Computed values

## hcp Ru(10-10) roughened by 0.5 monolayer of its own atoms on random lattice sites, mean of 2 samples, cut with its top layer 0.78 Å above the next, 92 Å² surface cell
PBEsol + Boltzmann transport results
remark: the same calculation in r2SCAN missed its lab check
fraction of drift momentum lost in surface scattering, 1 - p (0 if specular): 0.831
direction-averaged (ρ − ρ_bulk)·d per surface of a thick film: 5.63 μΩ cm nm
resistivity size-effect coefficient per surface, Δρ × t, thick-film limit, transport along [1-210]: 7.79 μΩ cm nm
resistivity size-effect coefficient per surface, Δρ × t, thick-film limit, transport along [0001]: 3.49 μΩ cm nm

## indium gallium zinc oxide [R3m], vanadium replacing zinc
DFT (r2SCAN) results
Bader charge of the V atom in charge state +3: 2.30 e
Bader charge of the V atom in charge state +2: 2.14 e
Bader charge of the V atom in charge state +1: 1.89 e

## hexagonal lanthanum oxide, potassium interstitial migration, path: the lowest for long-range travel within one plane, charge +1
DFT (PBEsol) results
remark: not checked against measurements
migration energy barrier: 1.35 eV
ΔV_m (> 0 if the migration barrier rises under compression): 23.7 Å^3
strain derivative of the migration barrier for biaxial strain in the (001) plane (tensile positive): 308 meV/%
smallest signed change in migration barrier per unit tensile strain over all orientations, uniaxial stress along [100]: 8 meV/%
(∂E_m/∂ε)_max over orientations, uniaxial stress along [100], tension positive: 128 meV/%

## amorphous Ga2O3, O atom (bonded to 3 Ga at 1.84 to 1.94 Å), defect-free, quenched sample 2
r²SCAN with semicore states results
remark: such values missed their lab check; a learned potential made the glass
¹⁷O quadrupolar coupling constant C_Q: 5.35 MHz

## gas-phase addition of H2O to RuOF4 to form Ru(OH)2F4
PBE0-D3(BJ)//ωB97X-D3(BJ) results
remark: not checked against measurements; spin-contaminated
enthalpy of activation at 298 K (singlet pathway, from separated reactants): 134.7 kJ/mol

## hydroxylated (-111) surface of monoclinic HfO2 with 2.3 terminal and 2.3 bridging OH groups per nm², N atom (in C7H11HfN; bonded to 2 C and Hf, and to Hf of the surface) of the adsorbed product of the step O-H* + O-Hf(C5H5)(NMe2)2* → (O)2Hf(C5H5)(NMe2)* + HNMe2 (earlier: HfCp(NMe2)3 binds at O-H and loses NMe2 as HNMe2), coverage 0.76 per nm²
HSE06 ΔSCF on r²SCAN+rVV10 geometries results
remark: its lab check passed, but had no case like this; the product may have lower forms
nitrogen 1s ionisation energy referred to the adsorbate-free surface's vacuum level after calibration against a single measured line: 403.16 eV

## monoclinic-phase (001) HfO2 on top of a-SiO2, Hf atom (bonded to 6 O at 2.02 to 2.22 Å; 2.4 Å from the defect's centre; 1.5 Å into the monoclinic HfO2 from the interface) at an O vacancy (charge -1; spin moment 1 μB; 0.2 Å into the monoclinic HfO2 from the interface) in a stack
PBEsol ΔSCF on HSE06 geometries results
remark: atoms' shifts narrowly missed their lab check; one small model of the interface; the mean of any spin-split line; the frozen core made Hf's shifts 21% too large in test molecules
Hf 4f XPS peak shift on the binding-energy scale, measured from the mean position inside the defect-free monoclinic-phase HfO2: -0.93 eV

## amorphous SiO2 with 4.1 OH per nm², reaction O-H* + HfCp(NMe2)3 → O-Hf(C5H5)(NMe2)2* + HNMe2 (HfCp(NMe2)3 = (cyclopentadienyl)tris(dimethylamido)hafnium) at a full inhibitor layer of pivalic acid (bound by tBuCOOH + OH* → C5H9O2* + H2O; 2.8 per nm²), less one molecule per cell,, 1.45 nm² cell
HSE06-D3(BJ)//r²SCAN+rVV10 results
remark: not checked against measurements; an unconfirmed saddle; one patch of a glass that a learned potential made; the slab has a lower form
transition-state energy relative to the separated reactants: -0.23 eV
activation barrier from the adsorbed state: 0.84 eV
ΔE_TS = E_TS(with inhibitor) − E_TS(without inhibitor), best site on each surface: 1.44 eV

## dissociative electron attachment to gas-phase SnCl2(NH2) yielding SnCl(NH2)⁻ + Cl
B2GP-PLYP-D3(BJ)//ωB97X-D3(BJ) results
remark: not checked against measurements
E_th (thermochemical, 0 K): 1.03 eV

## TiN [Fm-3m], free-standing 3.06 nm thick (111) film, 25 atomic layers, both faces Ti-terminated, 300 K, current along [10-1]
DFT (r2SCAN) results
remark: not checked against measurements; magnetic here, unlike the bulk, perhaps spuriously
ballistic conductance normalised to width: 27.7 G₀/nm
specific ballistic conductance G_b/A: 0.702 ×10¹⁵ S/m²
ballistic conductance per unit area relative to bulk: 0.559
conductivity ratio σ/σ_bulk assuming equal, constant relaxation times: 0.352
majority-spin ballistic conductance fraction G_maj/(G_maj + G_min): 49 %

## bare Cu(111), band of the up-and-down vibration of H bonded to three Cu (one mode per cell) at the reacting site after the step EtSH → SEt* + H* (EtSH dissociates at a bond to H), 0.9 nm² cell
r²SCAN+rVV10 results
remark: not checked against measurements; the product may have lower forms
IR intensity per cell with the field normal to the surface: 0.4 km/mol

## wurtzite BeO doped with 4.17% Mg on the cation sites, stress-free, one quasi-random Be46Mg2O48 cell
hybrid DFT (HSE06) results
remark: this method missed its lab check
calculated band-gap energy (counting any defect levels): 9.23 eV